We ran ωB97M-V on a saddle from the learned potential OrbMol-v2 on the ligand-exchange pathway from MoH(O)<sub>2</sub>Cl + AlH<sub>3</sub> to MoH<sub>2</sub>(O)<sub>2</sub> + AlH<sub>2</sub>Cl in the gas phase (remark: not checked against measurements; DFT didn't confirm this saddle) and found that its transition-state electronic energy relative to the separated reactants (singlet path, step 2 of 2) is -130.5 kJ/mol.
We ran PBE0-D3(BJ) on a saddle from the learned potential OrbMol-v2 on the insertion reaction MoBr<sub>4</sub> + SiCl<sub>2</sub> → Mo(SiBrCl<sub>2</sub>)Br<sub>3</sub> in the gas phase (remark: not checked against measurements; DFT didn't confirm this saddle) and found that its transition-state electronic energy relative to the separated reactants (triplet path, step 2 of 2) is -106.0 kJ/mol.
We ran r2SCAN-D4 on a saddle from the learned potential OrbMol-v2 on the gas-phase ligand exchange RhH2Cl + AlH3 → RhH3 + AlH2Cl (remark: not checked against measurements; DFT didn't confirm this saddle) and found that its transition-state electronic energy relative to the separated reactants (singlet path) is -213.5 kJ/mol.